* Bi2CrSbS6 (P21/m): r2SCAN+rVV10 mean atomic volume 23.4 A^3/atom
* Fe6Si2B (P-62m): r2SCAN mean atomic volume 10.7 A^3/atom
* MnVO3 (P-1): r2SCANh mean atomic volume 10.4 A^3/atom
* ZnSeF6 (P-1): r2SCAN+rVV10 mean atomic volume 14.6 A^3/atom
* Nb15Al3Sn2 (P2/m): r2SCAN mean atomic volume 18.1 A^3/atom
* BiNi3O6 (Pc): r2SCAN+U+rVV10 mean atomic volume 10.2 A^3/atom
* YMnInO5 (C2/m): r2SCAN+U mean atomic volume 12.4 A^3/atom
* NaFeSe2 (R3): r2SCAN+rVV10 mean atomic volume 27.0 A^3/atom